{"compound": "In2O3 (Ia-3) at a substitutional Se doping level of 1.9×10²¹/cm³ (4.17% of O positions)", "system": "periodic array of neutral dopants, at the undoped r2SCAN lattice, no spin-orbit coupling", "method": "LAK on r2SCAN geometries", "remark": "not checked against measurements", "calculated mean energy of the second-lowest impurity band in the gap above the valence band edge [eV]": 0.71, "calculated minimum energy of the second-lowest defect band within the gap, measured from the valence-band edge [eV]": 0.65, "calculated top of the second-lowest impurity band in the gap above the valence band edge [eV]": 0.77, "filling fraction of the second-lowest in-gap impurity band [%]": 100, "Se character of the second-lowest impurity band in the band gap [%]": 30, "share on Se's neighbours of the second-lowest impurity band in the gap [%]": 8}